Relaxed structures from a DFT study of Re on In's site in InAl7N8 (Cm)

They can include metastable forms and reference structures, such as a clean host or a free molecule. Learned potentials proposed many of the starting structures, and made any amorphous part.

A periodic cell (Al28In3N32Re), relaxed in DD-RSH-CAM:
64
Lattice="-5.0701 6.3149 5.4776 5.0701 6.3149 -5.4776 -5.1002 6.3149 -5.4806" pbc="T T T"
Al 0.007 11.035 -8.193
N -0.72 9.483 -7.441
Al -2.608 9.479 -7.311
Al -2.507 12.629 -7.315
N -0.582 12.63 -7.298
Al -2.608 15.781 -7.312
N -3.23 6.315 -5.457
N 1.999 6.315 -5.457
Re 4.707 6.314 -5.475
Al -5.071 9.483 -5.455
N -3.142 9.487 -5.459
In -0.012 9.462 -5.478
N 2.105 9.468 -5.467
In -5.073 12.63 -5.485
N -2.963 12.63 -5.477
Al -5.071 15.776 -5.455
N -3.142 15.773 -5.459
Al -0.029 6.315 -5.445
Al -0.021 12.63 -5.433
N -0.704 7.77 -4.481
Al -2.619 7.857 -4.544
Al 2.575 7.913 -4.515
N -5.703 8.007 -4.474
N -5.74 10.937 -4.475
Al -2.531 11.056 -4.523
N -0.652 11.161 -4.456
Al -2.531 14.204 -4.523
N -5.74 14.323 -4.475
N -5.703 17.253 -4.474
N -3.165 4.714 -2.7
Al -0.028 4.759 -2.739
N 1.9 4.755 -2.725
Al -5.063 7.91 -2.715
N -3.165 7.916 -2.7
Al -0.028 7.87 -2.739
N 1.901 7.874 -2.724
Al -5.113 11.033 -2.723
N -3.188 11.037 -2.716
Al 0.021 11.061 -2.72
Al -5.113 14.227 -2.723
N -3.188 14.223 -2.716
N -0.703 6.315 -1.955
N -5.791 9.462 -1.963
Al -2.595 12.63 -1.854
N -0.696 12.63 -1.95
Al -2.492 3.151 -1.82
N -0.569 3.157 -1.818
Al -2.591 6.315 -1.825
Al -2.492 9.479 -1.82
N -0.569 9.473 -1.818
Al -7.663 12.63 -1.775
N -5.698 12.63 -1.802
N -3.137 6.315 0.029
In -5.082 9.483 0
N -2.965 9.477 0.01
Al -7.689 11.087 0.934
Al -2.519 4.732 0.952
N -5.722 7.784 1.021
Al -2.519 7.897 0.952
Al -2.495 11.032 0.963
N -5.774 11.175 0.996
N -3.151 4.746 2.761
Al -5.049 7.884 2.757
N -3.151 7.885 2.76

A periodic cell (Al28In3N32Re, charge -3, net moment 1 μB), relaxed in DD-RSH-CAM:
64
Lattice="-5.0701 6.3149 5.4776 5.0701 6.3149 -5.4776 -5.1002 6.3149 -5.4806" pbc="T T T"
Al -0.052 11.099 -8.283
N -0.722 9.505 -7.453
Al -2.61 9.49 -7.322
Al -2.523 12.629 -7.293
Al -2.609 15.769 -7.323
N -0.603 12.63 -7.244
Al -5.088 9.29 -5.462
N 2.068 9.443 -5.485
N -3.115 9.548 -5.46
In -0.036 9.509 -5.47
In -5.097 12.632 -5.472
N -2.984 12.629 -5.458
N -3.112 15.708 -5.461
Al -5.085 15.976 -5.464
Al -0.278 6.315 -5.448
N 1.742 6.315 -5.448
Al -0.017 12.629 -5.388
Al 2.501 7.832 -4.553
Al -2.618 7.922 -4.552
N -5.84 7.89 -4.496
N -5.727 10.88 -4.52
Al -2.521 11.079 -4.494
Al -2.521 14.178 -4.495
N -5.727 14.382 -4.52
N -5.844 17.371 -4.494
N -0.7 7.846 -4.431
N -0.642 11.187 -4.386
Al -5.121 7.846 -2.806
Al -5.116 11.007 -2.762
Al -5.117 14.253 -2.762
N -3.193 4.696 -2.689
Al -0.039 4.736 -2.714
N 1.873 4.767 -2.702
N -3.193 7.933 -2.689
Al -0.038 7.894 -2.714
N 1.874 7.862 -2.703
N -3.209 11.035 -2.714
N -3.209 14.224 -2.714
Al -0.001 11.137 -2.554
N -0.723 6.315 -1.954
N -5.792 9.44 -1.977
Al -7.627 12.629 -1.913
N -5.683 12.63 -1.927
Al -2.511 3.138 -1.82
N -0.597 3.155 -1.809
Al -2.616 6.315 -1.85
Al -2.51 9.491 -1.819
N -0.598 9.474 -1.809
Al -2.654 12.63 -1.759
N -0.813 12.63 -1.8
N -3.123 6.315 0.018
In -5.108 9.436 0.007
N -3.004 9.501 -0.008
Re -9.601 12.625 -0.024
N -7.649 12.631 -0.048
Al -2.505 4.687 0.914
Al -2.505 7.944 0.914
Al -7.691 11.022 0.924
Al -2.572 11.112 0.926
N -5.772 11.099 1.046
N -5.712 7.757 1.091
N -3.137 4.712 2.694
N -3.139 7.917 2.695
Al -5.073 7.808 2.92

A periodic cell (Al28In3N32Re, charge -4, net moment 2 μB), relaxed in DD-RSH-CAM with forces of up to 0.15 eV/Å left:
64
Lattice="-5.0701 6.3149 5.4776 5.0701 6.3149 -5.4776 -5.1002 6.3149 -5.4806" pbc="T T T"
Al -0.04 11.109 -8.286
N -0.712 9.519 -7.445
Al -2.598 9.492 -7.329
Al -2.514 12.629 -7.285
Al -2.596 15.766 -7.33
N -0.595 12.63 -7.232
Al -0.353 6.315 -5.458
Al -5.071 9.256 -5.478
N 2.074 9.433 -5.501
N -3.1 9.538 -5.457
In -0.031 9.522 -5.459
In -5.083 12.633 -5.468
N -3.095 15.716 -5.458
Al -5.066 16.016 -5.481
N 1.712 6.315 -5.444
N -2.969 12.628 -5.45
Al 2.494 7.826 -4.556
N -5.849 7.892 -4.482
Al -2.617 7.898 -4.542
N -5.71 10.866 -4.548
Al -2.504 11.074 -4.482
Al -2.504 14.182 -4.482
N -5.71 14.399 -4.548
N -5.858 17.368 -4.479
N -0.691 7.86 -4.423
N -0.625 11.189 -4.361
Al -5.11 7.836 -2.808
Al -5.147 11.003 -2.773
Al -5.147 14.257 -2.773
N -3.184 4.699 -2.682
Al -0.036 4.731 -2.71
N 1.874 4.776 -2.696
N -3.184 7.929 -2.684
Al -0.034 7.899 -2.709
N 1.877 7.852 -2.697
N -3.243 11.02 -2.725
N -3.243 14.238 -2.725
Al 0.04 11.177 -2.469
N -0.716 6.315 -1.95
N -5.781 9.426 -1.97
Al -7.728 12.629 -1.881
N -5.698 12.63 -1.949
N -0.934 12.631 -1.856
Al -2.507 3.13 -1.831
N -0.599 3.157 -1.809
Al -2.607 6.314 -1.843
Al -2.507 9.498 -1.83
N -0.6 9.47 -1.809
Al -2.731 12.629 -1.772
Re -9.642 12.622 -0.108
N -3.11 6.315 0.019
In -5.105 9.424 0.018
N -3.001 9.51 -0.024
N -7.588 12.635 -0.027
Al -5.078 6.314 0.112
Al -2.485 4.672 0.9
Al -2.485 7.959 0.901
Al -7.696 11.049 0.931
Al -2.582 11.117 0.922
N -5.695 7.755 1.115
N -5.766 11.086 1.054
N -3.103 4.675 2.656
N -3.106 7.953 2.658
Al -5.034 7.767 3.001

A periodic cell (Al28In3N32Re, net moment 2 μB), relaxed in DD-RSH-CAM:
64
Lattice="-5.0701 6.3149 5.4776 5.0701 6.3149 -5.4776 -5.1002 6.3149 -5.4806" pbc="T T T"
Al -0.041 11.074 -8.235
N -0.721 9.499 -7.455
Al -2.608 9.496 -7.322
Al -2.517 12.637 -7.296
N -0.596 12.634 -7.263
Al -2.62 15.789 -7.301
N -3.036 6.313 -5.458
N 1.89 6.324 -5.454
N -3.144 9.496 -5.459
In -0.005 9.483 -5.497
N 2.111 9.459 -5.458
In -5.094 12.63 -5.482
N -2.982 12.641 -5.466
Al -0.053 6.321 -5.447
N -3.158 15.789 -5.449
Al -5.116 15.856 -5.444
N -0.684 7.794 -4.478
N -5.738 7.902 -4.484
Al -2.556 7.925 -4.525
Al 2.529 7.873 -4.516
N -5.74 10.909 -4.487
Al -2.544 11.068 -4.526
N -0.661 11.166 -4.453
Al -2.536 14.209 -4.514
N -5.734 14.348 -4.489
N -5.715 17.381 -4.516
N -3.194 4.723 -2.704
Al -0.026 4.774 -2.74
N 1.898 4.773 -2.724
Al -5.111 7.884 -2.714
N -3.193 7.919 -2.717
Al -0.027 7.876 -2.728
N 1.893 7.882 -2.711
Al -5.115 11.022 -2.74
N -3.196 11.038 -2.719
Al -0.014 11.033 -2.723
Al -5.109 14.246 -2.74
N -3.187 14.225 -2.707
N -0.718 6.324 -1.959
N -5.801 9.461 -1.966
N -0.737 12.601 -1.916
Al -2.505 3.166 -1.821
N -0.596 3.194 -1.835
Al -2.605 6.319 -1.829
Al -2.506 9.481 -1.825
N -0.586 9.467 -1.823
N -5.683 12.636 -1.83
Al -2.66 12.623 -1.817
Al -7.603 12.663 -1.846
Al -0.001 3.091 0.002
N -3.136 6.322 0.03
In -5.073 9.476 0.003
N -2.957 9.502 0.004
Al -5.095 6.327 0.062
Al -2.511 7.922 0.936
Al -2.492 11.088 0.946
Al -2.517 4.73 0.95
Al -7.646 11.041 0.969
N -5.766 11.171 0.995
N -5.722 7.791 1.051
N -3.14 7.906 2.734
N -3.172 4.764 2.77
Al -5.056 7.897 2.814
Re -4.946 6.49 5.269

A periodic cell (Al28In3N32Re, charge -2, net moment 2 μB), relaxed in DD-RSH-CAM with forces of up to 0.11 eV/Å left:
64
Lattice="-5.0701 6.3149 5.4776 5.0701 6.3149 -5.4776 -5.1002 6.3149 -5.4806" pbc="T T T"
Al -0.039 11.075 -8.235
N -0.725 9.474 -7.438
Al -2.619 9.458 -7.296
Al -2.525 12.607 -7.27
Al -2.618 15.754 -7.295
N -0.604 12.608 -7.221
N 2.083 9.417 -5.451
In -0.027 9.46 -5.463
Re -4.593 6.305 -5.356
Al -0.198 6.293 -5.442
N 1.787 6.293 -5.44
Al -5.117 9.297 -5.423
N -3.149 9.484 -5.433
In -5.099 12.609 -5.448
N -2.988 12.608 -5.437
Al -0.025 12.607 -5.384
N -3.15 15.733 -5.432
Al -5.117 15.917 -5.426
N -5.836 7.843 -4.451
Al 2.499 7.81 -4.512
Al -2.619 7.863 -4.504
N -5.734 10.862 -4.486
Al -2.533 11.041 -4.488
Al -2.533 14.174 -4.489
N -5.735 14.355 -4.485
N -5.828 17.384 -4.464
N -0.707 7.794 -4.424
N -0.653 11.144 -4.41
Al -5.107 7.829 -2.753
Al -0.039 4.72 -2.693
N 1.872 4.741 -2.678
N 1.868 7.843 -2.676
Al -0.042 7.864 -2.694
Al -5.088 10.984 -2.739
N -3.178 11.013 -2.69
Al -5.087 14.231 -2.739
N -3.177 14.201 -2.691
N -3.179 4.673 -2.648
N -3.177 7.912 -2.643
Al -0.013 11.088 -2.623
N -5.794 9.428 -1.955
N -0.723 6.291 -1.926
Al -7.553 12.601 -1.944
N -5.641 12.608 -1.907
Al -2.498 3.115 -1.79
N -0.585 3.123 -1.787
Al -2.611 6.292 -1.805
Al -2.496 9.47 -1.79
N -0.584 9.461 -1.787
Al -2.582 12.606 -1.755
N -0.713 12.603 -1.843
N -7.738 12.602 -0.13
In -5.093 9.439 0.017
N -2.984 9.483 0.028
N -3.129 6.291 0.054
Al -2.515 4.669 0.945
Al -2.516 7.914 0.946
Al -7.678 11.027 0.974
Al -2.567 11.092 0.962
N -5.723 7.755 1.069
N -5.773 11.106 1.054
N -3.152 4.703 2.73
N -3.153 7.875 2.732
Al -5.085 7.808 2.857

A periodic cell (Al28In3N32Re, charge -2), relaxed in DD-RSH-CAM with forces of up to 0.26 eV/Å left:
64
Lattice="-5.0701 6.3149 5.4776 5.0701 6.3149 -5.4776 -5.1002 6.3149 -5.4806" pbc="T T T"
Al -0.042 11.082 -8.27
N -0.726 9.487 -7.441
Al -2.615 9.465 -7.302
Al -2.521 12.607 -7.277
Al -2.616 15.749 -7.302
N -0.601 12.608 -7.237
Re -4.462 6.293 -5.45
N 2.079 9.418 -5.453
In -0.028 9.481 -5.464
In -5.101 12.607 -5.452
Al -0.193 6.292 -5.431
N 1.777 6.292 -5.431
Al -5.116 9.312 -5.431
N -3.144 9.5 -5.432
N -2.989 12.608 -5.444
Al -0.027 12.607 -5.384
N -3.144 15.715 -5.432
Al -5.116 15.902 -5.431
N -5.801 7.839 -4.511
Al 2.525 7.812 -4.531
Al -2.587 7.926 -4.474
N -5.741 10.866 -4.486
Al -2.538 11.053 -4.484
Al -2.538 14.162 -4.484
N -5.741 14.349 -4.486
N -5.801 17.377 -4.512
N -0.694 7.809 -4.423
N -0.659 11.157 -4.389
Al -5.112 7.818 -2.792
Al -0.028 4.718 -2.694
N 1.884 4.744 -2.69
N 1.883 7.841 -2.69
Al -0.028 7.867 -2.694
Al -5.112 10.985 -2.731
N -3.201 11.014 -2.691
Al -5.112 14.23 -2.731
N -3.201 14.2 -2.691
N -3.183 4.666 -2.649
N -3.183 7.919 -2.649
Al -0.023 11.104 -2.584
N -5.797 9.413 -1.963
N -0.72 6.292 -1.934
Al -7.609 12.607 -1.921
N -5.68 12.607 -1.884
Al -2.505 3.111 -1.787
N -0.588 3.13 -1.787
Al -2.612 6.292 -1.813
Al -2.505 9.473 -1.787
N -0.587 9.455 -1.787
N -0.767 12.607 -1.769
Al -2.622 12.607 -1.747
N -3.133 6.292 0.048
In -5.097 9.419 0.013
N -2.991 9.481 0.024
N -7.703 12.606 -0.032
Al -2.521 4.67 0.946
Al -2.521 7.914 0.946
Al -2.545 11.087 0.947
Al -7.656 10.974 1.004
N -5.728 7.743 1.089
N -5.763 11.091 1.055
N -3.159 4.698 2.728
N -3.159 7.886 2.728
Al -5.093 7.796 2.894

A periodic cell (Al28In3N32Re, charge -3, net moment 3 μB), relaxed in DD-RSH-CAM with forces of up to 0.12 eV/Å left:
64
Lattice="-5.0701 6.3149 5.4776 5.0701 6.3149 -5.4776 -5.1002 6.3149 -5.4806" pbc="T T T"
Al -0.043 11.095 -8.254
N -0.723 9.495 -7.444
Al -2.614 9.481 -7.313
Al -2.527 12.627 -7.287
Al -2.608 15.772 -7.319
N -0.606 12.631 -7.233
Al -0.288 6.316 -5.459
N 1.753 6.317 -5.457
Al -5.101 9.292 -5.451
N 2.074 9.442 -5.478
N -3.134 9.517 -5.456
In -0.034 9.484 -5.467
In -5.096 12.643 -5.463
N -2.983 12.621 -5.452
N -3.107 15.713 -5.464
Al -5.074 16.018 -5.458
Re -4.622 6.267 -5.44
Al -0.016 12.627 -5.393
Al -2.641 7.868 -4.56
Al 2.49 7.831 -4.539
N -5.854 7.893 -4.463
N -5.726 10.883 -4.52
Al -2.522 11.059 -4.503
Al -2.519 14.185 -4.505
N -5.723 14.401 -4.521
N -0.708 7.832 -4.423
N -0.643 11.173 -4.408
N -5.883 17.373 -4.439
Al -5.112 7.848 -2.786
Al -5.092 11.004 -2.77
Al -5.093 14.262 -2.771
N -3.185 4.697 -2.67
Al -0.053 4.74 -2.708
N 1.857 4.762 -2.687
N -3.187 7.927 -2.676
Al -0.045 7.891 -2.705
N 1.867 7.861 -2.695
N -3.186 11.03 -2.714
N -3.187 14.227 -2.716
Al -0.003 11.118 -2.594
N -5.788 9.45 -1.978
N -5.636 12.632 -1.957
N -0.726 6.316 -1.94
Al -7.557 12.63 -1.95
N -0.764 12.636 -1.866
Al -2.505 3.142 -1.817
N -0.594 3.147 -1.806
Al -2.614 6.313 -1.835
Al -2.504 9.484 -1.814
N -0.597 9.479 -1.806
Al -2.62 12.63 -1.77
N -7.636 12.642 -0.144
N -3.122 6.318 0.031
In -5.117 9.46 0.004
N -3.007 9.504 -0.001
Al -2.506 4.688 0.918
Al -2.503 7.951 0.92
Al -7.733 11.072 0.902
Al -2.6 11.113 0.945
N -5.711 7.767 1.063
N -5.787 11.114 1.051
N -3.139 4.725 2.701
N -3.147 7.904 2.705
Al -5.08 7.829 2.864

A periodic cell (Al28In3N32Re, charge -1, net moment 1 μB), relaxed in DD-RSH-CAM:
64
Lattice="-5.0701 6.3149 5.4776 5.0701 6.3149 -5.4776 -5.1002 6.3149 -5.4806" pbc="T T T"
Al -0.019 11.081 -8.2
N -0.715 9.501 -7.432
Al -2.599 9.481 -7.294
Al -2.491 12.626 -7.284
Al -2.584 15.761 -7.311
N -0.575 12.63 -7.232
N 2.141 9.432 -5.467
In 0.019 9.464 -5.469
In -5.069 12.643 -5.467
N -2.956 12.629 -5.45
N -3.132 15.785 -5.453
Al -5.085 15.92 -5.474
N -3.067 6.329 -5.405
Al -0.078 6.318 -5.439
N 1.872 6.312 -5.442
Al -5.083 9.37 -5.439
N -3.132 9.478 -5.441
N -0.691 7.784 -4.468
Al 2.623 7.845 -4.524
N -5.664 7.876 -4.457
Al -2.589 7.88 -4.501
N -5.705 10.906 -4.499
Al -2.515 11.053 -4.499
Al -2.527 14.215 -4.516
N -5.719 14.376 -4.494
N -5.698 17.407 -4.467
N -0.623 11.149 -4.417
N -3.176 4.719 -2.688
Al -0.012 4.767 -2.725
N 1.913 4.759 -2.706
Al -5.077 7.871 -2.724
N -3.17 7.912 -2.674
Al -0.008 7.852 -2.735
N 1.921 7.853 -2.715
Al -5.125 11.018 -2.736
N -3.201 11.029 -2.706
Al 0.07 11.011 -2.656
Al -5.13 14.249 -2.736
N -3.21 14.24 -2.718
N -0.84 12.673 -2.068
N -5.773 9.448 -1.958
N -0.695 6.31 -1.942
Al -2.492 3.156 -1.82
N -0.575 3.187 -1.821
Al -2.583 6.315 -1.815
N -0.581 9.416 -1.833
Al -2.487 9.471 -1.813
Al -7.696 12.596 -1.776
N -5.699 12.631 -1.825
Al -2.722 12.64 -1.819
Re -0.04 12.562 -0.426
N -3.111 6.313 0.044
In -5.054 9.497 -0.006
N -2.936 9.505 0.025
Al -5.075 6.312 0.083
Al -2.476 4.703 0.935
N -5.708 7.808 1.02
Al -2.491 7.916 0.952
Al -7.656 11.073 0.96
Al -2.486 11.092 0.964
N -5.763 11.165 1.017
N -3.092 4.696 2.715
Al -5.052 7.944 2.758
N -3.144 7.893 2.753

A periodic cell (Al28In3N32Re, charge -1, net moment 3 μB), relaxed in DD-RSH-CAM:
64
Lattice="-5.0701 6.3149 5.4776 5.0701 6.3149 -5.4776 -5.1002 6.3149 -5.4806" pbc="T T T"
Al -0.029 11.066 -8.201
N -0.717 9.489 -7.43
Al -2.602 9.479 -7.303
Al -2.502 12.63 -7.287
Al -2.6 15.779 -7.309
N -0.584 12.631 -7.247
N 1.891 6.314 -5.45
Al -5.098 9.364 -5.457
N 2.12 9.447 -5.467
In 0.007 9.473 -5.47
In -5.079 12.632 -5.474
N -2.966 12.629 -5.456
Al -5.091 15.901 -5.461
N -2.976 6.307 -5.426
Al -0.058 6.314 -5.444
N -3.136 9.477 -5.446
N -3.13 15.777 -5.448
N -0.677 7.783 -4.467
N -5.731 7.902 -4.475
Al -2.563 7.894 -4.513
Al 2.578 7.862 -4.52
N -5.72 10.905 -4.498
Al -2.524 11.054 -4.51
Al -2.524 14.205 -4.513
N -5.72 14.359 -4.496
N -5.717 17.356 -4.453
N -0.639 11.155 -4.431
N -3.18 4.717 -2.697
Al -0.015 4.761 -2.723
N 1.906 4.762 -2.705
Al -5.105 7.875 -2.742
N -3.185 7.912 -2.699
Al -0.017 7.869 -2.725
N 1.904 7.866 -2.707
Al -5.116 11.018 -2.742
N -3.198 11.031 -2.713
Al 0.013 11.063 -2.655
Al -5.118 14.245 -2.74
N -3.203 14.234 -2.716
N -0.706 6.315 -1.951
N -5.784 9.454 -1.962
N -0.797 12.653 -2.008
Al -2.497 3.155 -1.82
N -0.585 3.183 -1.825
Al -2.595 6.316 -1.824
N -0.589 9.446 -1.828
Al -2.497 9.475 -1.821
Al -7.64 12.625 -1.812
N -5.683 12.63 -1.833
Al -2.67 12.636 -1.824
N -3.121 6.316 0.034
In -5.058 9.474 -0.005
N -2.943 9.501 0.014
Al -5.084 6.316 0.077
Al -2.495 4.713 0.941
Al -2.494 7.918 0.944
N -5.708 7.797 1.036
Al -7.624 11.041 0.967
Al -2.491 11.085 0.964
N -5.741 11.157 1.012
N -3.131 4.731 2.735
N -3.135 7.897 2.741
Al -5.059 7.897 2.805
Re -4.936 6.276 5.18

A periodic cell (Al28In3N32Re, charge -1, net moment 5 μB), relaxed in DD-RSH-CAM with forces of up to 0.15 eV/Å left:
64
Lattice="-5.0701 6.3149 5.4776 5.0701 6.3149 -5.4776 -5.1002 6.3149 -5.4806" pbc="T T T"
Al -0.029 11.059 -8.228
N -0.719 9.485 -7.441
Al -2.607 9.477 -7.308
Al -2.504 12.63 -7.295
N -0.585 12.631 -7.268
Al -2.606 15.781 -7.31
N -2.866 6.314 -5.458
Al -5.103 9.412 -5.451
In 0.003 9.48 -5.483
N 2.108 9.464 -5.476
In -5.076 12.631 -5.48
N -2.966 12.629 -5.462
Al -5.102 15.849 -5.452
Al -0.071 6.314 -5.442
N 1.874 6.315 -5.445
N -3.141 9.476 -5.448
Al -0.023 12.63 -5.412
N -3.14 15.783 -5.449
N -0.652 7.798 -4.454
Al -2.536 7.889 -4.52
Al 2.552 7.877 -4.535
N -5.761 7.966 -4.473
N -5.735 10.921 -4.489
Al -2.53 11.054 -4.512
Al -2.531 14.205 -4.512
N -5.735 14.341 -4.49
N -5.759 17.294 -4.473
N -0.65 11.157 -4.445
Al -5.099 7.886 -2.752
N -3.178 4.72 -2.709
Al -0.006 4.752 -2.717
N 1.909 4.76 -2.71
N -3.178 7.911 -2.71
Al -0.007 7.878 -2.717
N 1.908 7.869 -2.71
Al -5.103 11.02 -2.74
N -3.193 11.025 -2.713
Al -0.009 11.086 -2.673
Al -5.103 14.24 -2.74
N -3.194 14.236 -2.714
N -0.704 6.315 -1.954
N -5.788 9.459 -1.963
N -0.787 12.631 -1.977
Al -2.497 3.159 -1.825
N -0.581 3.167 -1.819
Al -2.595 6.315 -1.828
Al -2.496 9.472 -1.825
N -0.58 9.464 -1.82
Al -7.587 12.629 -1.829
N -5.662 12.63 -1.844
Al -2.634 12.631 -1.814
Re -10.012 12.625 -0.108
N -3.133 6.314 0.028
In -5.066 9.465 -0.006
N -2.96 9.48 0.002
Al -2.513 4.721 0.948
Al -2.512 7.908 0.948
Al -2.516 11.069 0.943
N -5.72 7.789 1.031
Al -7.605 11.054 0.959
N -5.722 11.145 1.024
N -3.149 4.745 2.751
Al -5.079 7.86 2.804
N -3.149 7.883 2.751

A periodic cell (Al28In3N32Re, charge +1, net moment 3 μB), relaxed in DD-RSH-CAM:
64
Lattice="-5.0701 6.3149 5.4776 5.0701 6.3149 -5.4776 -5.1002 6.3149 -5.4806" pbc="T T T"
Al -0.016 11.063 -8.172
N -0.723 9.489 -7.446
Al -2.613 9.48 -7.31
Al -2.521 12.63 -7.294
N -0.6 12.63 -7.264
Al -2.613 15.78 -7.31
N 1.949 6.315 -5.458
Al -5.102 9.459 -5.459
N -3.164 9.472 -5.454
In -0.008 9.465 -5.484
N 2.115 9.453 -5.462
In -5.091 12.63 -5.476
N -2.983 12.63 -5.466
Al -5.101 15.8 -5.458
N -3.164 15.787 -5.454
Al -0.037 6.315 -5.449
Al -0.026 12.63 -5.42
N -0.701 7.771 -4.482
N -5.716 7.889 -4.472
Al -2.584 7.897 -4.52
Al 2.523 7.888 -4.509
N -5.741 10.914 -4.473
Al -2.542 11.056 -4.524
N -0.66 11.155 -4.456
Al -2.541 14.203 -4.524
N -5.741 14.345 -4.473
N -5.715 17.37 -4.471
N -3.182 4.717 -2.705
Al -0.033 4.764 -2.731
N 1.893 4.757 -2.718
Al -5.087 7.881 -2.694
N -3.182 7.912 -2.706
Al -0.033 7.866 -2.731
N 1.893 7.872 -2.718
Al -5.106 11.022 -2.727
N -3.179 11.041 -2.712
Al 0.015 11.036 -2.735
Al -5.105 14.237 -2.727
N -3.179 14.219 -2.712
N -5.794 9.455 -1.969
N -0.713 6.315 -1.95
Al -7.608 12.63 -1.856
N -0.653 12.63 -1.924
Al -2.499 3.152 -1.821
N -0.579 3.157 -1.818
Al -2.597 6.315 -1.82
Al -2.499 9.478 -1.821
N -0.578 9.473 -1.817
N -5.685 12.63 -1.816
Al -2.624 12.63 -1.842
Re -0.057 12.631 -0.058
N -3.138 6.315 0.033
In -5.078 9.479 -0.007
N -2.955 9.491 0.015
N -8.228 12.629 -0.022
Al -2.52 4.725 0.947
Al -2.52 7.904 0.947
N -5.73 7.79 1.022
Al -7.654 11.048 0.958
Al -2.545 11.056 0.968
N -5.771 11.174 0.995
Al -5.054 7.908 2.744
N -3.156 4.743 2.754
N -3.155 7.887 2.754

A periodic cell (Al28In3N32Re, charge +1, net moment 1 μB), relaxed in DD-RSH-CAM with forces of up to 0.19 eV/Å left:
64
Lattice="-5.0701 6.3149 5.4776 5.0701 6.3149 -5.4776 -5.1002 6.3149 -5.4806" pbc="T T T"
Al 0.003 11.049 -8.179
N -0.721 9.493 -7.448
Al -2.61 9.481 -7.311
Al -2.515 12.63 -7.302
N -0.588 12.63 -7.281
Al -2.61 15.778 -7.311
N -3.192 6.315 -5.466
N 1.972 6.315 -5.455
Al -5.085 9.476 -5.456
N -3.155 9.478 -5.457
In -0.015 9.467 -5.483
N 2.107 9.46 -5.466
In -5.087 12.63 -5.478
N -2.978 12.63 -5.473
Al -5.085 15.783 -5.456
N -3.155 15.781 -5.457
Al -0.032 6.315 -5.443
Al -0.023 12.63 -5.424
N -0.698 7.771 -4.479
N -5.701 7.921 -4.495
Al -2.594 7.883 -4.534
Al 2.536 7.904 -4.513
N -5.744 10.921 -4.473
Al -2.545 11.058 -4.525
N -0.663 11.161 -4.452
Al -2.545 14.201 -4.524
N -5.744 14.338 -4.473
N -5.701 17.339 -4.495
N -3.171 4.718 -2.705
Al -0.029 4.763 -2.732
N 1.899 4.756 -2.722
Al -5.067 7.896 -2.701
N -3.171 7.911 -2.705
Al -0.029 7.866 -2.732
N 1.899 7.874 -2.722
Al -5.113 11.026 -2.725
N -3.182 11.038 -2.709
Al 0.022 11.023 -2.74
Al -5.113 14.234 -2.725
N -3.182 14.221 -2.709
N -0.707 6.315 -1.951
N -5.791 9.451 -1.971
N -0.664 12.629 -1.905
Al -2.496 3.157 -1.821
N -0.574 3.158 -1.814
Al -2.592 6.315 -1.817
Al -2.496 9.473 -1.821
N -0.574 9.472 -1.814
Al -7.624 12.63 -1.813
N -5.689 12.63 -1.806
Al -2.64 12.63 -1.844
Re -0.177 12.631 -0.066
N -3.139 6.315 0.036
In -5.085 9.477 -0.005
N -2.964 9.484 0.011
Al -7.664 11.061 0.944
Al -2.523 4.728 0.952
N -5.733 7.784 1.025
Al -2.523 7.902 0.952
Al -2.534 11.04 0.965
N -5.768 11.174 0.999
Al -5.048 7.921 2.738
N -3.155 4.746 2.762
N -3.155 7.884 2.762
